First-principles data

Formula  Symmetry  Method  Shortest Np–Br bond length [Å]  Shortest In–Br bond length [Å]
In₃NpBr₇  Cm  r²SCAN+U  2.77  2.98